Compound; Space group; System; Method; Remark; Result
ScAg2Zn; Cmcm; -; WC; -; density of states within about 0.2 eV of the Fermi level 0.604 states/eV per atom
Co2Mo; -; (001) thin film, t_film ≈ 8 Å, surface ∥ parent {0001}_hex; vdW-DF2; -; "density of states within about 0.2 eV of the Fermi level 1.314 states/eV per atom; spin polarisation near the Fermi level -15.63 %; largest spin moment on one atom 0.730 μB"
Sc4AsS3; I4/mmm; -; r2SCAN meta-GGA; -; density of states within about 0.2 eV of the Fermi level 0.473 states/eV per atom
Ga4V2Ca; No. 139; (101) face, 4.0 Å thick film; DFT (PBEsol); -; density of states within about 0.2 eV of the Fermi level 0.955 states/eV per atom
In2Ni; No. 70; (010) face, 9.4 Å thick film; r2SCAN+rVV10; -; density of states within about 0.2 eV of the Fermi level 0.443 states/eV per atom
AlIn2Sb3; No. 36; (100) face, 8.9 Å thick film; HISS; -; density of states within about 0.2 eV of the Fermi level 0.259 states/eV per atom
V3Ti; No. 129; (100) face, 6.0 Å thick film; HSE06 hybrid DFT; -; density of states within about 0.2 eV of the Fermi level 0.744 states/eV per atom
Au6Ag5In; -; (001) film, about 12 Å thick ({110} on the underlying tetragonal axes); LDA (VWN); doubtful; density of states within about 0.2 eV of the Fermi level 0.342 states/eV per atom
Pd7Cr3; No. 12; -; vdW-DF2; not the ground state; "density of states within about 0.2 eV of the Fermi level 1.165 states/eV per atom; spin polarisation near the Fermi level 61.91 %; largest spin moment on one atom 3.020 μB"
Ti2FeSi2; No. 127; -; DFT (PBEsol); -; "density of states within about 0.2 eV of the Fermi level 0.613 states/eV per atom; spin polarisation near the Fermi level -11.67 %; shear modulus (Hill average) 110.9 GPa; Young's modulus (Hill average) 275.0 GPa; elastic constant C11 284.9 GPa; elastic constant C12 118.1 GPa"
WTaS3Se; No. 6; -; rev-vdW-DF2; -; density of states within about 0.2 eV of the Fermi level 0.387 states/eV per atom
GaZn2Rh; No. 194; -; DFT (PBEsol); -; density of states within about 0.2 eV of the Fermi level 0.455 states/eV per atom